r2SCAN gives Tm2ReC2 (Pnma) a worst-axis ρ0λ of 33.5 ×10⁻¹⁶ Ω m².

r2SCAN predicts that Ag2V2O7 (#15) has a formation energy per atom of -1.6 eV atom⁻¹.